Computed values

1. cubic Mg-Sc-Au compound MgScAu2 (Fm-3m), point defect V_{Mg}⁰, 64-atom host supercell, chemical potentials taken from the elemental phases: r²SCAN (remark: doubtful) formation energy E_f 1.92 eV